Crystal	System	Theory	Remark	Result
methylated amorphous SiO2 (a model of SiOCH), with 2.8 Si-CH3 and 1.4 OH per nm², carrying the product of O-H* + Ru(cymene)(chd) → O-Ru(cymene)(chd·H)*	reaction Ru(cymene)(chd·H)* + H2 → RuH(cymene)* + chd·H2, 1.45 nm² periodic slab, gas held at 10 Pa	transition-state theory on r2SCAN+rVV10	not checked against measurements; a higher saddle may lie on the way; a lower path may exist; one patch of a glass that a learned potential made; the slab may have a lower form	log10(r_net / s⁻¹) per site at 150 °C, competing reactions neglected -4.4; log10(r_net / s⁻¹) per site at 250 °C, competing reactions neglected -2.9; log10(r_net / s⁻¹) per site at 350 °C, competing reactions neglected -1.8; log10(r_net / s⁻¹) per site at 450 °C, competing reactions neglected -1.0
bare Mo(110)	reaction Mo(CO)6 → Mo(CO)5* + CO* at a full inhibitor layer of trimethylamine (bound by NMe3 → C3H8N* + ½ H2; 3.3 per nm²), 1.54 nm² cell, gas at 10 Pa	transition-state theory on optB88-vdW//r2SCAN+rVV10	not checked against measurements; from a constrained structure, not a true saddle; the rate leaves out the wait in a deeper state, so may be far too fast; the top may be a constrained point on the way into the layer; with estimated vibrations	log10(r_net / s⁻¹) per site at 150 °C, competing reactions neglected 0.2; log10(r_net / s⁻¹) per site at 250 °C, competing reactions neglected -0.2; log10(r_net / s⁻¹) per site at 350 °C, competing reactions neglected -0.4
bare Cu(111) surface	reaction SiMe3Cl → C3H8ClSi* + H* (by C-H scission; SiMe3Cl = chlorotrimethylsilane), 0.88 nm² periodic slab, gas held at 10 Pa	transition-state theory on optB88-vdW//r2SCAN+rVV10	r2SCAN+rVV10 missed its lab check on sticking probabilities; assumes that the H is carried off	log10(r_net / s⁻¹) per site at 150 °C, competing reactions neglected -10.4; log10(r_net / s⁻¹) per site at 250 °C, competing reactions neglected -8.3; log10(r_net / s⁻¹) per site at 350 °C, competing reactions neglected -6.9; log10(r_net / s⁻¹) per site at 450 °C, competing reactions neglected -5.8
TiN(111), with a full layer of O in the places of the next N, and H on one O in three	reaction Ru(tmm)(CO)3 → Ru(tmm)(CO)2* + CO (Ru(tmm)(CO)3 = tricarbonyl(trimethylenemethane)ruthenium) at a full inhibitor layer of trimethoxy(propyl)silane (bound by Si(nPr)(OMe)3 + H* → SiC5H13O2* + CH4O; 1.8 per nm²), less one molecule per cell,, 1.62 nm² cell, gas at 10 Pa	transition-state theory on r2SCAN+rVV10	not checked against measurements; a spectator ligand has slipped on or left its metal; from a constrained structure, not a true saddle; other bonds change too; the top may be a constrained point on the way into the layer; with estimated vibrations	log10(r_net / s⁻¹) per site at 150 °C, competing reactions neglected -17.0; log10(r_net / s⁻¹) per site at 250 °C, competing reactions neglected -13.8; log10(r_net / s⁻¹) per site at 350 °C, competing reactions neglected -11.6